DFT results

Formula  Space group  Theory  Remark  Result  measured
Fe2Rh3Pt2Ni  Pmm2  r²SCAN  -  volumetric mass density 13.25 g/cm³; mean nearest-neighbour (NN) spacing 2.592 Å; lattice parameter a 2.735 Å; length of lattice vector b 5.455 Å; c-axis length 7.303 Å; mean Rh-site bond distance (CN = 13) 2.745 Å  -
Sn3S3Se2Te  P3m1  r2SCAN+D3(BJ)  -  volumetric mass density 5.332 g/cm³; mean nearest-neighbour (NN) spacing 2.669 Å; lattice parameter a 3.782 Å; c-axis length 18.55 Å; mean Sn-site bond distance (CN = 6) 2.685 Å  -
Eu2YAl6Ge6  P-31m  GGA-PBEsol  -  volumetric mass density 5.239 g/cm³; mean nearest-neighbour (NN) spacing 2.621 Å; lattice parameter a 7.299 Å; c-axis length 6.805 Å; mean Y-site bond distance (CN = 6) 2.986 Å  -
HgSn4S2Te3  I4/mmm  r²SCAN  -  volumetric mass density 6.373 g/cm³; mean nearest-neighbour (NN) spacing 2.865 Å; lattice parameter a 4.269 Å; c-axis length 32.08 Å; mean Hg-site bond distance (CN = 6) 3.143 Å  -
WTaMoCo5  Cm  GGA-PBEsol  -  volumetric mass density 12.90 g/cm³; mean nearest-neighbour (NN) spacing 2.463 Å; lattice parameter a 8.386 Å; length of lattice vector b 5.191 Å; c-axis length 6.116 Å; β angle of the conventional unit cell 133.1 deg  -
CuCo5  Cmmm  GGA-PBEsol  -  volumetric mass density 9.422 g/cm³; mean nearest-neighbour (NN) spacing 2.425 Å; lattice parameter a 3.500 Å; length of lattice vector b 10.29 Å; c-axis length 3.505 Å; mean Cu-site bond distance (CN = 12) 2.473 Å  -
CdV2O4  Cmcm  GGA-PBEsol  not the ground state  volumetric mass density 6.648 g/cm³; mean nearest-neighbour (NN) spacing 2.003 Å; mean Cd-site bond distance (CN = 6) 2.321 Å  CdV2O4 (Fd-3m): density 5500 kg/m³
Ti3Mo2Ru5  P4/mmm  r²SCAN  -  volumetric mass density 9.631 g/cm³; mean nearest-neighbour (NN) spacing 2.647 Å; lattice parameter a 2.995 Å; c-axis length 16.16 Å; mean Ti-site bond distance (CN = 12) 2.744 Å  -